Calculated properties

- SnGeSiO6 (P312), -4.5% biaxial strain in the (0001) plane: r2SCAN meta-GGA static dielectric constant κ 10.5
- CsRbAuCl (F4̄3m): DFT (PBEsol) static dielectric constant κ 9.9
- R-Nb₂O₅: DFT (PBEsol) static dielectric constant κ 24.7; vs measured: Nb2O5 (amorphous): static permittivity 41.4 (ac value)
- K₄Na₃LiS₂Se₂ (Fmm2): DFT (PBEsol) static dielectric constant κ 9.4
- AlVO4 (F-43m): DFT (PBEsol) static dielectric constant κ 4.4
- ZnCd₃C₄N₈ (R3̄m): DFT (PBEsol) static dielectric constant κ 14.3
- ordered Rb₀.₈K₀.₂H (R3̄m), -3% biaxial strain in the (0001) plane, other dimensions held: DFT (PBEsol) static dielectric constant κ 7.6
- Sc₂C₃N₆ (C2/m): DFT (PBEsol) static dielectric constant κ 15.0
- BaSrH3Cl (C2/m): DFT (PBEsol) static dielectric constant κ 11.5
- KHBr₂ (R3̄m): r2SCAN+D3(BJ) static dielectric constant κ 7.4
- Be₂Zn₃SSe₄ (R3m): DFT (PBEsol) static dielectric constant κ 9.1
- Ca₃SiO₅ (P4̄3m): r2SCAN meta-GGA static dielectric constant κ 10.3
- HfNb2O7 (Pa-3), on the lattice of HfV2O7: DFT (PBEsol) static dielectric constant κ 11.4
- NaLuPo₂ (R3̄m): r2SCAN meta-GGA static dielectric constant κ 15.5
- Cu₂ZnSiSSe₃ (Cm): DFT (PBEsol) (remark: doubtful) static dielectric constant κ 11.9
- Rb2BeO2 (Ibam): DFT (PBEsol) static dielectric constant κ 9.5